{"formula": "single Bi atom adsorbed on clean GaAs(110)", "xc": "transition-state theory on r2SCAN+rVV10", "remark": "this method missed its lab check on barriers", "rate constant k_hop(25 °C) per path, easiest direction [s⁻¹]": 350000, "rate constant k_hop(100 °C) per path, easiest direction [s⁻¹]": 7.6e+06, "rate constant k_hop(250 °C) per path, easiest direction [s⁻¹]": 2.5e+08, "rate constant k_hop(400 °C) per path, easiest direction [s⁻¹]": 1.7e+09}
{"formula": "a single Ti adatom on Ru(10-10)", "xc": "transition-state theory on RPBE with PBEsol's prefactor", "remark": "the same calculation in r2SCAN+rVV10 missed its lab check on barriers; the program warned about an electronic state; the slab's magnetism may be an artefact", "rate constant k_hop(25 °C) per path, easiest direction [s⁻¹]": 8.7e+10, "rate constant k_hop(100 °C) per path, easiest direction [s⁻¹]": 1.9e+11}